First-principles data

Task: estimate the r2SCAN meta-GGA result for VSn (P213, No. 198).
Answer: density of states N(E) averaged over approximately E_F ± 0.2 eV 0.649 states/eV per atom and E − E(P6/mmm) 189.4 meV/atom

Task: estimate the HSEsol result for BaCu3 (R-3m, No. 166) (using the BaPt3 cell parameters).
Answer: density of states N(E) averaged over approximately E_F ± 0.2 eV 0.345 states/eV per atom

Q: What does DFT-LDA give for SrPbAs (Cmcm, No. 63)?
A: The density of states N(E) averaged over approximately E_F ± 0.2 eV is 0.387 states/eV per atom.

Q: What does DFT (PBEsol) give for L12 Pt3In (Pm-3m, No. 221) (-0.8% (111) biaxial strain)?
A: The density of states N(E) averaged over approximately E_F ± 0.2 eV is 0.733 states/eV per atom, the average v_F is 4.015 10⁵ m/s, the strain energy is 2.380 meV/atom and the ⟨σ_∥⟩ (tension positive) is -3.118 GPa.

Q: What does DFT (PBEsol) give for Ti2NiAu (P4mm) (-1.2% biaxial strain in the (100) plane)?
A: The density of states N(E) averaged over approximately E_F ± 0.2 eV is 0.779 states/eV per atom, the average v_F is 2.853 10⁵ m/s, the strain energy is 2.492 meV/atom and the ⟨σ_∥⟩ (tension positive) is -2.131 GPa.

Task: estimate the DFT-LDA result for Ir2TiAl4 (R-3m, No. 166) (using the Ir2CuAl4 cell parameters).
Answer: density of states N(E) averaged over approximately E_F ± 0.2 eV 0.333 states/eV per atom

Q: What does DFT (PBEsol) give for MgPt3In2 (P-3m1, No. 164)?
A: The density of states N(E) averaged over approximately E_F ± 0.2 eV is 0.367 states/eV per atom, the elastic modulus C11 is 207.7 GPa, the elastic modulus C12 is 131.9 GPa, the elastic modulus C13 is 104.9 GPa, the elastic modulus C33 is 258.8 GPa and the elastic modulus C44 is 13.89 GPa.

Q: What does LDA (VWN) give for CdSnSe2 (P4/mmm)?
A: The density of states N(E) averaged over approximately E_F ± 0.2 eV is 0.206 states/eV per atom.

Q: What does SCAN give for ZrAgAl2 (P4/mmm, No. 123)?
A: The density of states N(E) averaged over approximately E_F ± 0.2 eV is 0.380 states/eV per atom and the average v_F is 6.036 10⁵ m/s.

Task: estimate the HSE06 hybrid DFT result for Ga4NAs3 (Amm2, No. 38).
Answer: density of states N(E) averaged over approximately E_F ± 0.2 eV 0.061 states/eV per atom

Q: What does AM05 give for BaSrCu3O5 (Amm2, No. 38) (under biaxial strain of -3% in the (001) plane, other dimensions fixed)?
A: The density of states N(E) averaged over approximately E_F ± 0.2 eV is 0.318 states/eV per atom, the strain energy is 19.64 meV/atom and the ⟨σ_∥⟩ (tension positive) is -8.199 GPa.

Task: estimate the HSE03+SOC result for YZr2N3 (P-3m1).
Answer: density of states N(E) averaged over approximately E_F ± 0.2 eV 0.242 states/eV per atom